Computed values

optB88-vdW//rev-vdW-DF2 gives the reaction Al(CH3CH(CH2)CH3)2(CH3)* → Al(CH3CH(CH2)CH3)(CH3)* + CH3CH(CH2)CH3* on Al-terminated Al3Ta(110) (remark: the same calculation in rev-vdW-DF2 missed its lab check; a bond is so stretched that an adsorbate may be little more than its pieces; the saddle has no imaginary mode on a rigid slab; the path may not begin at the reactant's pose) an activation energy (Ea) relative to the adsorbed reactant state of 0.34 eV.